Computed values

Calculations on the (001) facet of stishovite (SiO<sub>2</sub>) (space group P4<sub>2</sub>/mnm, no. 136) (5.4 Å film) with PBE+D4 yield an ionization potential of 8.20 eV. Measurements on SiO2 (amorphous) find an ionisation energy of 9.4 eV. With PET-OMat-S (machine-learned potential), we obtain for a neutral Nb antisite on the Ta site in NbTaO<sub>5</sub> (space group C2/m, no. 12) (28-atom cell, from the pure elements) a defect formation energy of 1.19 eV.